## intermediate 2 of the F⁻-induced Si-Ge bond cleavage of Si(GeH3)(OH)2-GeH3, a cluster model of SiGe, in water, 2 further explicit waters, etchant at 1 mol/L, associative path; at this point: with the bond broken and a new group on the center
ωB97M-V/SMD//B3LYP-D4 results
IAO charge on the central Si atom: 1.60 e
IAO charge q(Ge) of the leaving atom: -0.38 e
Wiberg bond order (WBO) of the new silicon–fluorine bond: 0.60

## Zr at the [1-100](11-21) STGB in hcp Ru (tilt axis [1-100], boundary plane (11-21)), A = 0.84 nm² per solute
r²SCAN results
remark: not checked against measurements; the host has moments that may be an artifact
surface binding energy of the solute relative to a substitutional site in bulk Ru, negative for binding, at the most stable site on either fracture surface: -1.94 eV

## the reaction SiH3Cl* → SiH3* + Cl* on Ru/Si-terminated CsCl-type RuSi(110) precovered with 13.4 O per nm², 0.97 nm² cell
harmonic transition-state theory on optB88-vdW//rev-vdW-DF2 results
remark: the same calculation in rev-vdW-DF2 missed its lab check on clean surfaces' barriers; the layer has a lower arrangement that the search missed; the barrier may be too high, as the path starts above the reactants' lowest state; the surface itself rearranges; counts from the reactant's rearranged layer; the top may be too high, as its layer is in a higher form than the reactant's; may include a further rebuilding of the surface
log10(sr) at 300 °C, with sr the reactive sticking coefficient without blocking by the layer: -24.9

## Si(111), with one CH3 on each top Si atom, one impact of a neutral 25 eV Ar atom, incident along the normal, aimed at a point 0.1 Å from the highest Si atom, on a line that passes 0.96 Å from H 2.3 Å above the top and 0.99 Å from H 2.3 Å above the top, slab at 0 K
r2SCAN molecular dynamics results
remark: not checked against measurements; a longer run might end differently; one trajectory, not a mean
number of the slab's bonds left broken between the atoms that remain, after relaxing: 5
number of bonds created between the surviving slab atoms after relaxation: 9

## a-In-Zn-O (cation ratio In:Zn = 2:1), O atom (bonded to 2 In and 2 Zn; 3.54 Å from the defect) (the lower in coupling of 2 such) at an O vacancy holding two H (charge +2; as one H on metal and a hydroxyl; the missing O was bonded to 4 In; nearest metals In at 2.1 Å, In at 2.3 Å, In at 2.3 Å, In at 2.7 Å and Zn at 3.7 Å)
LAK on r2SCAN geometries results
remark: such values missed their lab check; a learned potential made the glass
electric quadrupole coupling constant C_Q of the O-17 nucleus: -1.96 MHz

## Mo (Im-3m), randomly placed Ge atoms on Mo sites, 12.0 per 100 lattice sites
r2SCAN on PBEsol geometries results
approx. Mo share of PDOS(EF): 97 %
approx. Ge share of PDOS(EF): 3 %

## bare Ir(111) surface, band of the skeletal bend at CH bonded to two C and Ir (mixed with the Ir-C stretch of CH bonded to two C and Ir; the 2nd highest in wavenumber of 4 such; one mode per cell) at the reacting site after the step RuCp2 → Ru(C5H5)* + C5H5*, computational cell 1.0 nm² in area
r2SCAN+rVV10 results
remark: the product may have lower forms
band composition (share of the assigned motion): 69 %

## zinc-blende SiGe, Co at an interstitial site, an ordered alloy, charge 0, spin 3/2, about Td symmetry, nucleus: Si with 4 Ge at 2.40 Å, 9.9 Å from the atom with the most spin, mean of 12 alike
DD-PBE0 on HSE06 geometries results
remark: the isotropic part lacks core polarization
isotropic hyperfine constant a(²⁹Si): -1.15 MHz
axial component b of the ²⁹Si hyperfine tensor (A∥ = a + 2b): -0.09 MHz